Simulation summary

crystal; space group; method; volume per atom [A^3/atom]
Fe2Ge3; Pcca; DFT-r2SCAN; 14.0
CCrSr; P4/nmm; r2SCAN+rVV10; 19.8